amorphous InGaZnO₄ cooled from the melt at 270 K/ps, O atom (bonded to 2 In, 1 Ga and 1 Zn; 2.75 Å from the defect) at interstitial H (charge -1; as H on metal; nearest metals Zn at 1.6 Å, Ga at 2.4 Å, Ga at 2.6 Å, Zn at 3.3 Å and Zn at 3.4 Å) by DFT-r2SCAN (remark: such values missed their lab check; a learned potential made the glass; usually not the lowest form at this charge; includes a lasting rearrangement of the glass) -> oxygen-17 quadrupolar coupling C_Q -1.35 MHz, quadrupole asymmetry parameter η 0.21